Simulation summary

Q: What does PBEsol give for a H–vacancy defect pair (H_i–V_Ti) in orthorhombic titanium disilicide (TiSi2) (Cmcm) (remark: not checked against measurements)?
A: The ΔEf relative to the most stable H site (Ti-rich limit set by E_f = 0 for a native defect) is 2.94 eV, the ΔEf relative to the most stable H site (Si-rich limit set by E_f = 0 for a native defect) is 0.00 eV and the ΔEf relative to the most stable H site (midpoint chemical potentials) is 1.05 eV.

Q: What does r²SCAN give for a H–vacancy defect pair (H_i–V_Ta) in hexagonal tantalum disilicide (TaSi2) (P6222) (remark: not checked against measurements)?
A: The ΔEf relative to the most stable H site (Ta-rich limit set by E_f = 0 for a native defect) is 3.73 eV, the ΔEf relative to the most stable H site (Si-rich limit set by E_f = 0 for a native defect) is 0.00 eV and the ΔEf relative to the most stable H site (midpoint chemical potentials) is 1.52 eV.